We ran DD-r2SCANH on AlSbO₄ (space group P3₁21) (at the lattice parameters of AlAsO₄) and found that its calculated lowest direct bandgap is 6.559 eV.
We ran LDA on Ga₂AlN₃ (space group I4̄m2) and found that its V/N is 11.1 Å³/atom.
We ran optB86b-vdW on CoAg₇ (space group I4/mmm) (remark: not the ground state) and found that its density of electronic states g(E) within roughly 0.2 eV on either side of the Fermi level is 0.515 states/eV per atom, its spin polarization around the Fermi energy is -45.00 % and its maximum local spin moment is 1.731 μ_B.
When RuPdZnGa (space group F-43m) is calculated with PBEsol, the E_f is -0.40 eV/atom.
When Pb₄ZnS₅ (space group I4̄m2) is calculated with PBEsol (remark: without LO-TO splitting), the highest optical phonon frequency at Γ is 258 cm⁻¹.
We ran PBEsol on Hf2GaP (space group P63/mmc) and found that its E_f is -0.88 eV/atom.
We ran HISS on WAl5 (space group R32) (remark: without LO-TO splitting) and found that its highest optical phonon frequency at Γ is 420 cm⁻¹.
When Ca₂AuO₂Cl (space group R3̄m) is calculated with PET-MAD-S 1.6 (machine-learned potential), the min. optical phonon freq. at Γ (imag. as negative) is 74.02 cm⁻¹, the lattice thermal conductivity (κ_xx + κ_yy + κ_zz)/3 at 300 K is 4.858 W m⁻¹ K⁻¹, the lattice thermal conductivity κ_⊥ (normal to c) at 300 K is 5.574 W m⁻¹ K⁻¹, the lattice contribution to the c-axis thermal conductivity at 300 K is 3.425 W m⁻¹ K⁻¹ and the direction-averaged lattice contribution to the thermal conductivity at 300 K with every element isotopically pure is 4.923 W m⁻¹ K⁻¹.
When rhombohedral perovskite LaAlO₃ (under +2.25% shear between [11̄00] and [112̄0]) is calculated with QSGW, the calculated lowest direct bandgap is 6.149 eV. In the lab, unstrained LaAlO3 (perovskite, R-3c) shows a band gap of 5.6 eV.
When In7Zn2 (space group P-31m) is calculated with MS-PBEl, the V/N is 23.8 Å³/atom.
When wurtzite AlP (under 0.5 GPa pressure) is calculated with r2SCAN, the lattice parameter a is 3.855 angstrom, the lattice parameter c is 6.335 angstrom, the density is 2.361 g/cc, the average nearest-neighbor distance ⟨d_NN⟩ is 2.363 angstrom, the min. Al–1NN distance is 2.363 angstrom and the distance from aluminum to the furthest atom in its first coordination sphere is 2.373 angstrom. When AlP (zincblende, F-43m) at ambient pressure is measured, the density is 2.424 g/cm³ (calculated from crystal structure).
We ran PET-OMAD-S (machine-learned potential) on Pb2Ge2S3Se (space group R-3m) and found that its min. optical phonon freq. at Γ (imag. as negative) is -60.36 cm⁻¹.